- InGaZnO4 in the amorphous phase, Zn atom (bonded to 4 O; to 5 O without the defect; 2.48 Å from the defect) at an O vacancy (charge 0; the missing O was bonded to 1 In and 3 Zn; nearest metals Zn at 1.7 Å, Zn at 1.9 Å, In at 2.0 Å, Zn at 2.5 Å and Ga at 3.5 Å): HSE06 on r²SCAN geometries (remark: such values missed their lab check; a learned potential made the glass; it may ionize in a larger cell) nuclear quadrupole coupling constant C_Q of ⁶⁷Zn 29.4 MHz